Simulation summary

crystal  system  functional  remark  reactive sticking coefficient at 300 °C (log10)
RuCl2(CO)3* dissociation into RuCl2(CO)2* and CO* on Zn-precovered Ru(0001) (15.7 Zn/nm²)  lateral cell area: 1.02 nm²  harmonic transition-state theory on rev-vdW-DF2  this method missed its lab check on clean surfaces' barriers; may be too fast, as any rise to the separated fragments isn't counted  0.0